Computed values

Q: What does HSE06+D3(BJ) give for Bi8Se5STe6 (space group Pm) (remark: doubtful: it includes the strain energy of another functional's geometry)?
A: The excess enthalpy over a mechanical mixture of R3m Bi₄Se₃Te₃ and R3m Bi₄S₃Te₃ is 0.224 meV per atom.